First-principles data

r²SCAN predicts that a (211)-oriented surface of ordered Cd0.8Zn0.2O (I-4) has a surface energy of 1.11 J m-2.

r²SCAN predicts that Mn3FeS6 (R-3) has a volumetric mass density of 3.88 g/cc, an energy above the lowest-energy combination of other phases of 53 meV atom⁻¹, an energy of cohesion of 4.00 eV atom⁻¹ and a DOS at EF of 0.31 per eV per atom.